First-principles data

Task: estimate the r²SCAN+rVV10 result for CuAu$_3$S$_4$ [C2/m, no. 12].
Answer: volume per atom 20.4 Å^3/atom

Task: estimate the DFT-LDA result for TlCdVO$_4$ [Cc, no. 9].
Answer: volume per atom 16.6 Å^3/atom

Q: What does GGA-PBE give for GdTa$_2$B$_6$ [P6/mmm, no. 191]?
A: The volume per atom is 10.0 Å^3/atom.

Q: What does r²SCAN+rVV10 give for K$_4$CrAgP$_3$ [P2$_1$/m, no. 11]?
A: The volume per atom is 27.0 Å^3/atom.

Task: estimate the GGA-PBE result for TmLuAu2 [Fm-3m].
Answer: volume per atom 22.2 Å^3/atom

Task: estimate the r²SCAN+U result for SrFeO$_4$ [Pnma, no. 62].
Answer: volume per atom 13.7 Å^3/atom

Q: What does GGA-PBE give for AgBa$_2$O$_2$Cl [R$\bar{3}$m, no. 166]?
A: The volume per atom is 26.6 Å^3/atom.

Task: estimate the r²SCAN result for Ba2TiTaO6 [Fm-3m].
Answer: volume per atom 13.3 Å^3/atom